Simulation summary

1. hydroxylated bixbyite Y2O3(111), with 3.1 bridging OH per nm², surface Y atom (bonded to 5 O, and to 2 C of the adsorbate; 1.6 Å below the adsorbate-free surface's top heavy atom) beside the adsorbed product of the step OH* + aniline → NHPh* + H2O, coverage 0.52 per nm²: r2SCAN+rVV10 (remark: the product may have lower forms) minimum Y–O bond length 2.24 Å, longest Y-O bond distance 2.29 Å, shortest Y(surface)–C(adsorbate) bond length 2.84 Å, d_max(Y–C) to the adsorbate 3.06 Å